DFT results

GGA-PBEsol predicts that EuRu2P2 (I4/mmm, no. 139) has an electronic density of states near the Fermi level (within about 0.4 eV) of 1.233 states/eV per atom, a spin polarization near the Fermi level of 72.10 % and a maximum local spin moment of 6.675 Bohr magnetons. MS-B86bl predicts that TaMnIr2 (P4/mmm, no. 123) has an electronic density of states near the Fermi level (within about 0.4 eV) of 0.659 states/eV per atom, a spin polarization near the Fermi level of -34.04 % and a maximum local spin moment of 2.349 Bohr magnetons. r²SCAN predicts that Pt_Ru (site 4 of 4) in Ru4Co7Ni (P3m1, no. 156) (Pt doping level: 8.33%) has an electronic density of states near the Fermi level (within about 0.4 eV) of 0.959 states/eV per atom, a spin polarization near the Fermi level of -25.88 %, a net spin magnetisation per cell of 38.34 Bohr magnetons and a maximum local spin moment of 1.914 Bohr magnetons. MGGAC gives Co substituting for Ni (4-fold site) in Y2RhNi3Ga4 (C222) (1 in 9) an electronic density of states near the Fermi level (within about 0.4 eV) of 0.564 states/eV per atom. HSE predicts that neutral Pt_Ir in BaPtIrGe2 (I-4m2, no. 119) (cell size N_atoms = 25) has an electronic density of states near the Fermi level (within about 0.4 eV) of 0.364 states/eV per atom. r²SCAN+SOC predicts that Mg2Ag5Cu (Pbam, no. 55) has an electronic density of states near the Fermi level (within about 0.4 eV) of 0.276 states/eV per atom. GGA-PBEsol gives Fe4PtNi (P2/m, no. 10) an electronic density of states near the Fermi level (within about 0.4 eV) of 1.042 states/eV per atom, a spin polarization near the Fermi level of -12.17 % and a maximum local spin moment of 2.575 Bohr magnetons. GGA-PBEsol gives Ti2Ru (P4/mmm, no. 123) an electronic density of states near the Fermi level (within about 0.4 eV) of 0.828 states/eV per atom. HSE predicts that neutral V_Ba (3-fold site) in Ba5As2 (P-1, no. 2) (cell size N_atoms = 28) has an electronic density of states near the Fermi level (within about 0.4 eV) of 0.705 states/eV per atom. r²SCAN+rVV10 gives Co3Zn2Ge2 (R-3m, no. 166) an electronic density of states near the Fermi level (within about 0.4 eV) of 0.635 states/eV per atom. GGA-PBEsol gives Bi_Pt in L12 Pt3In (Pm-3m, no. 221) (Bi doping level: 16.7%) (remark: doubtful: this method may have relaxed the cell to another structure than the given one) an electronic density of states near the Fermi level (within about 0.4 eV) of 0.485 states/eV per atom. r²SCAN predicts that neutral Si_Ti (next to 3 Ni, 7 Si and 2 Ti) in HfTi3Ni3Si5 (Pm, no. 6) (cell size N_atoms = 24) (remark: doubtful: a label or description may not fit the structure that was computed) has an electronic density of states near the Fermi level (within about 0.4 eV) of 0.540 states/eV per atom.